Computed values

- hexagonal ScZn3 (space group P63/mmc): r2SCAN density 6.229 g/cm³, mean distance to the nearest neighbour 2.718 Å, lattice constant a 5.856 Å, lattice constant c 4.328 Å, mean distance from the Sc site to its 12 nearest neighbours 2.867 Å
- monoclinic ordered Si0.5Ge0.5O2 (space group C2/c): r2SCAN density 3.680 g/cm³, mean distance to the nearest neighbour 1.640 Å, lattice constant a 7.312 Å, lattice constant b 12.87 Å, lattice constant c 7.260 Å, β of the conventional cell 119.5 °
- rhombohedral ordered Mg0.5Hg0.5S (space group R3m): r2SCAN density 4.939 g/cm³, mean distance to the nearest neighbour 2.481 Å, lattice constant a 4.108 Å, lattice constant c 19.95 Å, mean distance from the Hg site to its 4 nearest neighbours 2.553 Å
- orthorhombic NaK2TlBr4 (space group Cmmm): r2SCAN density 3.837 g/cm³, mean distance to the nearest neighbour 3.164 Å, lattice constant a 9.215 Å, lattice constant b 12.93 Å, lattice constant c 4.542 Å, mean distance from Tl to its 6 nearest neighbours 3.376 Å
- trigonal Mn5Hg3S8 (space group P3m1): r2SCAN (remark: not the ground state) density 4.965 g/cm³, mean distance to the nearest neighbour 2.463 Å, lattice constant a 4.075 Å, lattice constant c 26.35 Å, mean distance from the Mn site to its 4 nearest neighbours 2.453 Å
- monoclinic Li4Ag3AuS4 (space group C2/m): r2SCAN density 4.911 g/cm³, mean distance to the nearest neighbour 2.394 Å, lattice constant a 13.23 Å, lattice constant b 6.416 Å, lattice constant c 5.963 Å, β of the conventional cell 115.3 °
- Ga2TaNbO8 (space group Cm): r2SCAN density 6.024 g/cm³, mean distance to the nearest neighbour 1.885 Å, lattice constant a 12.49 Å, lattice constant b 3.798 Å, lattice constant c 6.610 Å, β of the conventional cell 107.9 °
- tetragonal Sc4NiIr3 (space group I4/mmm): r2SCAN density 10.33 g/cm³, mean distance to the nearest neighbour 2.766 Å, lattice constant a 4.481 Å, lattice constant c 13.05 Å, mean distance from the Ni site to its 8 nearest neighbours 2.764 Å
- hexagonal TiVP (space group P-62m): PBEsol density 5.456 g/cm³, mean distance to the nearest neighbour 2.428 Å, lattice constant a 6.452 Å, lattice constant c 3.287 Å, mean distance from the Ti site to its 11 nearest neighbours 2.692 Å
- rhombohedral CaY2TiO6 (space group R3): r2SCAN density 4.563 g/cm³, mean distance to the nearest neighbour 2.063 Å, lattice constant a 5.595 Å, lattice constant c 14.57 Å, mean distance from the Y site to its 6 nearest neighbours 2.287 Å
- Sc2YAlN4 (space group P3m1): r2SCAN density 3.902 g/cm³, mean distance to the nearest neighbour 2.057 Å, lattice constant a 3.631 Å, lattice constant c 9.759 Å, mean distance from the Y site to its 4 nearest neighbours 2.215 Å
- cubic Rb2SrOsO6 (space group Fm-3m): PBEsol density 5.653 g/cm³, mean distance to the nearest neighbour 2.160 Å, lattice constant a 8.618 Å, mean distance from the Rb site to its 12 nearest neighbours 3.061 Å